Computed values

Task: estimate the r²SCAN result for an O atom (bonded to 2 Ga and 1 Zn; 2.89 Å from the defect) at an O vacancy holding two H (charge 0; as two H on metals; the missing O was bonded to 1 In, 1 Ga and 1 Zn; nearest metals Ga at 2.0 Å, Zn at 2.2 Å, In at 2.2 Å, Ga at 3.0 Å and Zn at 3.7 Å) in low-density amorphous InGaZnO$_{4}$ (4.75 g/cm³) (remark: such values missed their lab check; a learned potential made the glass).
Answer: quadrupole coupling C_Q of ¹⁷O 4.81 MHz and field-gradient asymmetry η 0.14